compound; system; theory; remark; energy of the transition state less that on the clean surface, both relative to the gas [eV]
MoOF4(ads) → MoOF3(ads) + F(ads) on Mo(110) at a Zn precoverage of 14.3 nm⁻²; cell cross-section 1.12 nm^2; RPBE//rev-vdW-DF2; "DFT didn't follow the whole path; it binds differently on the clean surface"; 1.97
reaction Rh(CH2CHCHCH2)(Cp)* → Rh(CH2CHCHCH)(Cp)* + H* on Rh(111) precovered with 5.7 NH per nm²; cell cross-section 1.57 nm^2; RPBE//rev-vdW-DF2; it binds differently on the clean surface; 2.24
the reaction Ir(CH2CHCHCH2)(Cp)* → Ir(CH2CHCHCH2)* + (Cp)* on Ir(211) precovered with 7.7 CO per nm²; 1.82 nm² cell; RPBE//rev-vdW-DF2; "the barrier may be too high, as the path starts above the reactants' lowest state; the clean surface was searched harder than the layer; DFT didn't follow the whole path; the clean surface's value is doubtful; it binds differently on the clean surface"; 5.34
reaction Ru(CH2CHCH2)2(cod)* → Ru(cyclo[CCH2CH2CHCHCH2CH2CH])(CH2CHCH2)2* + H* on Ru(0001) precovered with 1.9 CH2CHCH2 per nm²; 1.59 nm² cell, cod: 1,5-cyclooctadiene; RPBE//rev-vdW-DF2; the barrier may be too high, as the path starts above the reactants' lowest state; 1.41